Simulation summary

ordered TaTe0.5S1.5 [Imm2] was studied in r²SCAN+rVV10, where its density equals 7.49 g/cm³. ZrCu6Ga6 [Immm] was studied in DFT (r2SCAN), where its nearest neighbours (Cu–Cu) equals 2.48 Å, its nearest neighbours (Cu–Ga) equals 2.49 Å, its nearest neighbours (Ga–Ga) equals 2.56 Å and its nearest neighbours (Zr–Ga) equals 2.86 Å. Within DFT (r2SCAN), OSc2Si2Y2 [I4/mmm] is found to have an interband ε2 (0.5 eV) of 39, an interband ε2 (0.75 eV) of 21, an interband ε2 (1 eV) of 15, an interband ε2 (1.25 eV) of 13, an interband ε2 (1.5 eV) of 14 and an interband ε2 (2 eV) of 16. O4SSr [P21/c] was studied in r²SCAN+SOC, where its valence spin splitting equals 0.00 meV, its valence spin splitting coefficient α equals 0.00 eV Å, its conduction spin splitting equals 0.00 meV and its conduction spin splitting coefficient α equals 0.00 eV Å.